Task: estimate the PET-OMat-S (machine-learned potential) result for W2NbCrN4 (P3m1) (+2% biaxial strain in the (0001) plane).
Answer: strain energy E_s 15.45 meV/atom and mean in-plane normal stress in the tension-positive convention 11.77 GPa

Q: What does PET-MAD-S 1.6 (machine-learned potential) give for YScSi2O7 (C2) (+1% uniaxial strain along [100])?
A: The strain energy E_s is 0.883 meV/atom and the stress along the uniaxial loading direction (positive for tension) is 2.332 GPa.